DFT results

reaction SiH₃Cl* → SiH₃* + Cl* on Si-terminated Mo₃Si(110) precovered with 3.7 N(CH₃)₂ per nm², simulation cell of 1.35 nm² in the surface plane
functional: harmonic transition-state theory on RPBE//rev-vdW-DF2
remark: the layer rearranges into a higher form than its reference, and a lower one may exist; the search may have missed a lower arrangement of the layer
300 °C reverse rate constant per site at unit coverages, log10(k/s⁻¹): 13.1
common logarithm of the reaction probability per surface collision from the gas phase at 300 °C, layer blocking not included: -9.8

gas-phase dissociative ionization e⁻ + NbCl4(NHtBu) → NbCl3(NHtBu)⁺ + Cl + 2 e⁻
functional: PBE0-D3(BJ)//ωB97X-D3(BJ)
remark: not checked against measurements
thermochemical reaction threshold ΔE(0 K): 9.93 eV

hexagonal La₂O₃, F_O–Ge_La pair, charge +1, spin 1/2, on the O site with 6 La at a mean 2.73 Å, about Cs symmetry, nucleus: F with 5 La at 2.54 to 2.91 Å, part of the defect, 3.3 Å from the atom with the most spin
functional: r²SCAN on HSE06 geometries
remark: this charge is never the stable one
N↑ − N↓ in the atom's Voronoi cell: 0.015 electrons

CoSi (P2₁3), S bound to the Co vacancy
functional: r2SCAN
remark: not checked against measurements; the small cell strains the interstitial, raising its energy
log₁₀(N_vac/N_host) for a trapped S fraction of 0.5 at T = 100 °C: -43.9
log₁₀(N_vac/N_host) for a trapped S fraction of 0.5 at T = 400 °C: -24.6
log₁₀(N_vac/N_host) for a trapped S fraction of 0.5 at T = 800 °C: -15.7

amorphous-phase LaAlO₃, reaction La-O + HBr → La-Br + H-O of one molecule with one La-O bond, d(La–O) = 2.43 Å, chosen as typical, attacked LaO_8 site, leaving O coordinated by 4 La (103°, 105°, 110° to the bond), clean host, no molecule yet
functional: r²SCAN+rVV10
remark: a learned potential made the glass
QTAIM charge of the attacked La center: 2.14 e
Bader charge q(O) of the leaving atom: -1.35 e

B3-type AlN with cation-site occupancies of 4.17% B and 4.17% Lu, zero pressure, one Al₄₄B₂Lu₂N₄₈ SQS
functional: PBEsol
remark: not checked against measurements
a lattice parameter: 4.376 angstrom

the reaction cyclo[C(CH3)(NCH3)N(CH3)SiH]* → cyclo[C(CH3)(NCH3)N(CH3)Si]* + H* on Ni/Si-terminated NiSi(010) (axes b < a < c)
functional: rev-vdW-DF2
remark: this method missed its lab check; only an estimate, as no saddle converged
forward activation barrier from the adsorbed reactant: 0.13 eV

the reaction CHCC* → CH* + C2* on Si/Ti-terminated Ti5Si3(0001)
functional: harmonic transition-state theory on r²SCAN+rVV10//rev-vdW-DF2
remark: the same calculation in rev-vdW-DF2 missed its lab check on barriers; run without spin, with rev-vdW-DF2's change with spin added; the program warned about an electronic state; an adsorbed atom has sunk below the surface
300 °C reverse rate constant per site at unit coverages, log10(k/s⁻¹): -15.6

amorphous Ni36Al54O10, melt-quenched
functional: r²SCAN on PBEsol geometries
remark: its elements have begun to separate, so it may depend on the cell's size; a learned potential made the glass
rough fraction of the site-projected N(EF) on Ni sites: 83 %
rough fraction of the site-projected N(EF) on Al sites: 15 %
rough fraction of the site-projected N(EF) on O sites: 2 %

monoclinic (P21/c) Hf0.75Zr0.25O2 with Ca on 3.12% of the cation sites and compensating vacancies on 1.56% of the O sites, stress-free, one quasi-random Hf23Zr8CaO63 cell
functional: HSE06 on r²SCAN+rVV10 geometries
remark: not checked against measurements
calculated Eg (counting any defect levels): 5.27 eV

4H-SiC (P63mc), K on C's site, 4H polytype, hexagonal (h) C site, charge +1, 2 unpaired electrons, no free-carrier scattering, 1e20 defects/cm³
functional: r²SCAN + T-matrix and Boltzmann transport
remark: this method missed its lab check on dopants that give free carriers; leaves out scattering by the defect's spin or reorientation
average inverse relaxation time for phonon-defect scattering at 2 THz (mass term only): 0.069 ns⁻¹
average inverse relaxation time for phonon-defect scattering at 3 THz (mass term only): 0.39 ns⁻¹
average inverse relaxation time for phonon-defect scattering at 4 THz (mass term only): 1.4 ns⁻¹
average inverse relaxation time for phonon-defect scattering at 6 THz (mass term only): 12 ns⁻¹
average inverse relaxation time for phonon-defect scattering at 8 THz (mass term only): 65 ns⁻¹
average inverse relaxation time for phonon-defect scattering at 12 THz (mass term only): 28 ns⁻¹

θ-Al₂O₃ (C2/m), nickel interstitial migration, path: the lowest for long-range travel along one line, charge +2
functional: r2SCAN
remark: a rival form or path lies close; the supercell may bias an open shell's anisotropy; not checked against measurements
strain derivative of the migration barrier for biaxial strain in the (001) plane (tensile positive): -153 meV/%
strain coefficient of the migration energy under uniaxial tension along [100]: -29 meV/%

β-Ga₂O₃, Au_Ga, Ga site surrounded by 6 O atoms averaging 2.00 Å away, m_tot(q = +2) = 0 μB, m_tot(q = +1) = 1 μB
functional: HSE06
remark: the host also self-traps holes; such energies were too low in their lab check
vertical PL energy, valence band hole captured by the defect at q = +1: 0.11 eV
vertical valence-band-to-defect transition energy, initial charge +2: 2.70 eV

wurtzite AlN (P63mc), Ag on Al's site, net spin 3 μB at charge +1 and 2 μB at charge 0
functional: r2SCAN
remark: such values missed their lab check
luminescence band width at 0 K for capture of an electron by the defect with charge +1: 0.42 eV

SiHCl3 adsorbed on Si-terminated NbSi2(10-12) precovered with 7.8 CH3 per nm², 1.53 nm² cell
functional: rev-vdW-DF2
remark: this method missed its lab check on clean surfaces; the surface itself rearranges; an adsorbed state may be short-lived; may include a further rebuilding of the surface
change in adsorption energy relative to the clean surface (positive = weaker binding): 0.06 eV

(110) surface of CuCl, reaction Cu* + Cl* + 2 NH3(g) → Cu vacancy + CuCl(NH3)2(g) at a top Cu atom (originally bonded to 3 Cl), lateral cell area of 1.60 nm²
functional: r²SCAN+rVV10
remark: not checked against measurements; the whole slab distorted, so it may not be the real surface
energy change of the overall reaction per etched atom: 0.66 eV

amorphous InGaZnO4 of low density (5.53 g/cm³), O atom (bonded to 3 In and 1 Zn; 3.80 Å from the defect) at an O vacancy with one H 2.5 Å away (charge -1; as H on metal; the missing O was bonded to 4 In; the metals nearest to the vacant site are In at 1.9 Å, In at 2.0 Å, In at 2.5 Å, In at 2.7 Å and Ga at 3.6 Å)
functional: r2SCAN
remark: such values missed their lab check; a learned potential made the glass; metals trap two of the electrons, and in HSE06 such forms are almost never as stable as charge +1; includes a lasting rearrangement of the glass
¹⁷O C_Q: -1.38 MHz
asymmetry ηQ of the quadrupole coupling tensor: 0.74

a Ga vacancy near the interface of SiO2 on the polar faces of GaN, 3.9 Å into the GaN from interface 2, the N face, (000-1), of GaN against SiO2, at a site bonded to 4 N
functional: HSE06
remark: one site in one model; the defect moves or rebonds away from this site
net magnetic moment (spin only) in charge state +1: 0.00 μ_B
smallest N-N interatomic distance across the vacant site (charge state +1): 1.12 angstrom

monoclinic ZrO2 (P21/c), Tc on Zr's site, charge +1, spin 1, about C1 symmetry, nucleus: O with 1 Tc at 2.09 Å and 3 Zr at 2.19 to 2.34 Å, 2.09 Å from the atom with the most spin
functional: r²SCAN on HSE06 geometries
¹⁷O CQ: -3.71 MHz
N↑ − N↓ in the atom's Voronoi cell: 0.055 electrons

amorphous indium zinc oxide with an atomic In:Zn ratio of 1:3, Zn atom (bonded to 4 O; 3.90 Å from the defect) at an O vacancy holding two H (charge 0; as two H on metals; the missing O was bonded to 4 Zn; nearest metals Zn at 1.7 Å, Zn at 2.0 Å, Zn at 2.5 Å, Zn at 3.1 Å and Zn at 3.4 Å)
functional: HSE06 on r²SCAN geometries
remark: such values missed their lab check; a learned potential made the glass; includes a lasting rearrangement of the glass
⁶⁷Zn quadrupole coupling constant (C_Q): -24.9 MHz

Al(dmap)Cl adsorbed on Al-terminated Ni2Al3(10-11), dmap: 1-dimethylamino-2-propoxide
functional: rev-vdW-DF2
q_Bader(ads): -0.73 e
work function shift on adsorption at 1 adsorbate per 1.21 nm²: -1.20 eV
highest harmonic vibrational frequency of the adsorbate: 3055 1/cm

hydroxylated anatase TiO2(001), with 4.7 terminal OH per nm², C atom (in C2H5O; bonded to 2 H, O and C) of the adsorbed product of the step OH* + EtOH → OEt* + H2O, coverage 0.78 per nm²
functional: r²SCAN on r²SCAN+rVV10 geometries
remark: the real surface's full reconstruction is left out; the product may have lower forms
C Bader charge (ground state): 0.48 e
Q_Bader of C (final state, incl. core-hole charge): -0.56 e
core-hole-induced increase in the adsorbate's Bader electron count (overestimates CT): 0.22

Si, C_Si–Clᵢ pair, total magnetic moment 1 μB for q = 0 and 0 μB for q = -1, metastable configuration at q = 0
functional: r2SCAN
remark: it has rearranged away from the named sites; such values missed their lab check
0 K emission peak width (FWHM) for capture of a VBM hole by the -1 charge state: 0.11 eV

amorphous indium zinc oxide with an atomic In:Zn ratio of 5:1, In atom (with a share of the trapped electrons; neighbours O at 2.12, 2.15 and 2.18 Å; nearest metal Zn at 2.76 Å; 1.23 Å from the defect) at an O vacancy (charge 0; the missing O was bonded to 2 In and 1 Zn; nearest metals In at 1.2 Å, In at 2.1 Å, Zn at 2.2 Å, Zn at 3.1 Å and In at 3.4 Å)
functional: HSE06 ΔSCF on r²SCAN geometries
remark: not checked against measurements; a learned potential made the glass
ΔBE(In 3d) relative to the In mean in the defect-free film: -0.03 eV